{"compound": "Sr4SbNTe", "space_group": "Cmcm", "system": "positive charge carriers (holes)", "method": "HSE06+SOC", "highest power factor over relaxation time (with a coefficient of at least 100 microvolt per K, 600 K) [×10¹⁰ W/(m K² s)]": 16}